DFT results

Calculations on K3DyY2S6 (potassium dysprosium yttrium sulfide) in C2/m with r²SCAN+rVV10 yield a hole effective mass along b of 0.65 m_0, an effective hole mass parallel to a of 0.65 m_0 and an effective hole mass along the ab-plane normal of 3.8 m_0.
With DFT-r2SCAN, we obtain for ScNiPt2 in I4/mmm an interband imaginary permittivity ε″ at 0.5 eV of 31, an interband imaginary permittivity ε″ at 0.75 eV of 26, an interband imaginary permittivity ε″ at 1 eV of 25, an interband imaginary permittivity ε″ at 1.25 eV of 27, an interband imaginary permittivity ε″ at 1.5 eV of 29 and an interband imaginary permittivity ε″ at 2 eV of 23.
Calculations on Cu2MgF6 (copper magnesium fluoride) in Pnnm with r²SCAN shifted to the HSE06 gap yield a direct absorption edge (α = 1 μm⁻¹) of 4.85 eV, a calculated offset of the absorption onset above the band gap of 0.01 eV, a direct absorption edge (α = 10 μm⁻¹) of 4.86 eV, a direct optical absorption coefficient α at λ = 589 nm of 0.00 per μm and a photovoltaic efficiency limit of a 0.5 μm film from direct optical transitions of 0.0 %.
With r²SCAN+U shifted to the HSE06 gap, we obtain for B2 Fe1 Mn1 O6 in P-1 a refractive index for 589 nm light polarised at an angle of 49° to the b-axis of 2.06, a refractive index n for 589 nm light polarised at 23° to the c axis of 2.16 and a n (λ = 589 nm, E at 29° to a) of 2.30.
Calculations on Co1 Fe1 Ga2 Ir2 Ti2 in P-4m2 with DFT-r2SCAN yield a calculated energy gap including spin-orbit interaction of 0.00 eV.
With DFT-HSE06, we obtain for Br1 Pu1 Te1 in Cmcm a calculated energy gap of 1.96 eV.
With DFT-r2SCAN, we obtain for the Ni-Zn-Al compound Ni3Zn2Al in P4/mmm a rigidity modulus of 49.9 GPa, an E-modulus of 136 GPa, a ν of 0.37, a calculated density of 7.94 g/cc, a bulk modulus B of 171 GPa and a Ranganathan–Ostoja-Starzewski anisotropy index of 16.
With DFT-r2SCAN, we obtain for Nd10S19 (neodymium sulfide) in P42/n a formation energy per atom of -2.10 eV per atom.
With DFT-HSE06, we obtain for BaV2F12 in C2 a calculated energy gap of 4.98 eV.
With r²SCAN+rVV10, we obtain for At6 Cs2 Li1 Sc1 in Fm-3m a cell volume per atom of 43.0 Å³ per atom.
Calculations on the Hf-V-Co compound HfVCo in Imma with DFT-r2SCAN yield a plasma frequency of 3.47 eV, an rms band velocity at the Fermi level of 3.12 ×10⁵ m/s, a bulk resistivity × electron mean free path of 13.7 ×10⁻¹⁶ Ω m², a minimum unscreened plasma frequency of 3.20 eV, a Drude plasma energy (maximum over directions) of 3.74 eV and a ρλ product along the best axis of 11.3 ×10⁻¹⁶ Ω m².
Calculations on Cl5 F1 Rb2 U1 in Cm with DFT-HSE06 yield a calculated direct gap E_g^dir of 3.42 eV.
With r²SCAN+rVV10, we obtain for Rb4Ce3PuSe8 (rubidium cerium plutonium selenide) in R-3m a distance between the nearest plutonium and selenium atoms of 2.96 Å, a distance between the nearest cerium and selenium atoms of 2.99 Å and a distance between the nearest rubidium and selenium atoms of 3.44 Å.
Calculations on CuPt3O6 (copper platinum oxide) in Cmmm with r²SCAN+U yield an electronic DOS at the Fermi energy of 0.16 per eV per atom.
With DFT-r2SCAN, we obtain for HfTi2As2 (hafnium titanium arsenide) in P4/mbm a magnitude of e²qQ/h at the Ti site of 17.8 MHz, a highest NQR transition frequency for Ti of 3.57 MHz, a V_zz(As) of 4.61 ×10²¹ V/m², an As quadrupolar asymmetry parameter η_Q of 0.72, a magnitude of e²qQ/h at the As site of 34.7 MHz and a highest NQR transition frequency for As of 18.8 MHz.
Calculations on the Pd-Ag-Ga compound Pd2AgGa2 in P4/mbm with DFT-r2SCAN yield an average interband dielectric loss factor ε″ over the 800–2500 nm band of 19.
Calculations on LaSbO4 in P21/c with DFT-r2SCAN yield a per-atom electron population of the occupied Sb(5p) states of 1.1, a barycentre of the filled part of the Sb 5p band referenced to the valence band edge E_v of -4.15 eV, a per-atom electron population of the occupied O(2p) states of 4.9 and a barycentre of the filled part of the O 2p band referenced to the valence band edge E_v of -1.83 eV.
With DFT-r2SCAN, we obtain for La2PuTaN5 (lanthanum plutonium tantalum nitride) in Cmc21 a mean atoms-in-molecules (AIM) basin volume for La of 19.0 Å³, a mean atoms-in-molecules (AIM) basin volume for Pu of 16.4 Å³, a mean atoms-in-molecules (AIM) basin volume for Ta of 11.5 Å³ and a mean atoms-in-molecules (AIM) basin volume for N of 14.6 Å³.
Calculations on CuCrHfSe4 in Imma with DFT-r2SCAN yield a cell volume per atom of 21.7 Å³ per atom.
With DFT-HSE06, we obtain for SrBi4Fe4TiO15 in Cm a calculated energy gap including spin-orbit interaction of 3.31 eV.
With DFT-r2SCAN, we obtain for the Sr-Mg-In compound Sr4Mg3In in P4/mmm a free-carrier plasma energy without interband screening of 4.10 eV, a smallest principal value of unscreened ħω_p of 3.66 eV, a lowest plasmon energy ħω_pl of 9.49 eV, a −ε′/ε″ (633 nm) of 0.41, a solar absorptivity of the opaque material of 35 % and a VLT (10 nm film) of 38 %.
With DFT-r2SCAN, we obtain for skutterudite BaFe4Sb12 a Fermi-level density of states g(E_F) in the presence of SOC of 0.34 per eV per atom.
With DFT-r2SCAN, we obtain for Cs2KNa2ReO6 in C2/m a VB1–VB2 splitting of 0.06 eV.
Calculations on RbKTl2I8 (rubidium potassium thallium iodide) in I-4 with r²SCAN+rVV10 yield a per-atom electron population of the occupied Rb(4p) states of 6.0, a barycentre of the filled part of the Rb 4p band referenced to the valence band edge E_v of -9.82 eV, a per-atom electron population of the occupied K(3p) states of 6.0, a barycentre of the filled part of the K 3p band referenced to the valence band edge E_v of -12.91 eV, a per-atom electron population of the occupied Tl(6s) states of 1.3 and a barycentre of the filled part of the Tl 6s band referenced to the valence band edge E_v of -6.04 eV.
With DFT-r2SCAN, we obtain for the Mg-Zn compound Mg5Zn6 in Cmmm a mean atoms-in-molecules (AIM) basin volume for Mg of 7.0 Å³ and a mean atoms-in-molecules (AIM) basin volume for Zn of 26.1 Å³.
Calculations on MnIn12 in Im-3 with DFT-r2SCAN yield a rigidity modulus of 11.7 GPa, an E-modulus of 32.3 GPa, a ν of 0.38, a calculated density of 7.36 g/cc, a bulk modulus B of 43.3 GPa and a Ranganathan–Ostoja-Starzewski anisotropy index of 0.00.
Calculations on the Hf-Co-Cu compound Hf4Co3Cu in Pmm2 with DFT-r2SCAN yield an electronic DOS at the Fermi energy of 0.68 per eV per atom.
With r²SCAN+rVV10, we obtain for Sn4Sb3Se in Cmmm a real permittivity ε′ at 633 nm of -19 and an imaginary part of the dielectric constant at a wavelength of 633 nm of 30.
Calculations on CaY2ZrN4 in P2/m with DFT-r2SCAN yield an electronic DOS at the Fermi energy of 0.011 per eV per atom.
With DFT-r2SCAN, we obtain for LaYPd2In4 in Amm2 a formation energy per atom of -0.76 eV per atom.
With DFT-HSE06, we obtain for FePO4·H2O in C2/c a calculated energy gap of 3.43 eV.
With DFT-r2SCAN, we obtain for Ge1 Hf1 Sc3 Si7 in Pmm2 a mean atoms-in-molecules (AIM) basin volume for Sc of 10.6 Å³, a mean atoms-in-molecules (AIM) basin volume for Hf of 13.7 Å³, a mean atoms-in-molecules (AIM) basin volume for Ge of 21.6 Å³ and a mean atoms-in-molecules (AIM) basin volume for Si of 19.2 Å³.